Computed values

When ordered Sc0.75In0.25N (No. 166) (uniaxial strain ε = +1.5% along [1-100]) is calculated with AM05, the E_strain is 2.726 meV per atom and the uniaxial tensile stress (negative in compression) is 5.195 GPa.

When Hf3Ti2Ga3 (P63/mcm) (+1.6% biaxial strain in the (0001) plane) is calculated with PET-OMat-S (machine-learned potential), the E_strain is 8.209 meV per atom and the average in-plane stress (tensile positive) is 4.321 GPa.

When ordered HfSiSe0.5S0.5 (No. 99) (uniaxial strain ε = +1.5% along [001]) is calculated with rev-vdW-DF2, the E_strain is 1.094 meV per atom and the uniaxial tensile stress (negative in compression) is 1.335 GPa.

When Ga2AlP3 (Cmc21) (+2.4% biaxial strain in the (100) plane, other dimensions held) is calculated with PET-OMat-S (machine-learned potential), the E_strain is 13.72 meV per atom and the average in-plane stress (tensile positive) is 4.160 GPa.

We ran SCAN on chalcopyrite BeGeP2 (uniaxial strain ε = -1.5% along [001]) and found that its E_strain is 1.818 meV per atom and its uniaxial tensile stress (negative in compression) is -2.046 GPa.

We ran MACE-MPA-0 (machine-learned potential) on TaW5Mo2 (No. 6) (under biaxial strain of +1% in the (010) plane) and found that its E_strain is 5.067 meV per atom and its average in-plane stress (tensile positive) is 4.895 GPa.

When GaAlO3 (No. 8) (applied [001]–[010] shear of +3.6%) is calculated with SevenNet-0 (machine-learned potential), the E_strain is 1.875 meV per atom and the shearing stress is 1.605 GPa.

When calcite (CaCO3) (applied [1-100]–[0001] shear of +2.25%) is calculated with LAK, the E_strain is 0.820 meV per atom and the shearing stress is 0.897 GPa.